First-principles data

Compound & Case & Method & Remark & Quadrupole coupling C_Q of ¹⁷O [MHz] \\
\hline
InGaZnO$_{4}$ quenched into the amorphous state at 3 K ps⁻¹ & O atom (bonded to 1 Ga and 2 Zn; to 2 Ga and 2 Zn without the defect; 2.13 Å from the defect) at an O vacancy (charge 0; the missing O was bonded to 2 In, 1 Ga and 1 Zn; nearest metals Zn at 1.5 Å, In at 1.9 Å, Ga at 2.1 Å, In at 3.0 Å and Ga at 3.6 Å) & LAK on r2SCAN geometries & such values missed their lab check; a learned potential made the glass; includes a lasting rearrangement of the glass & 5.65 \\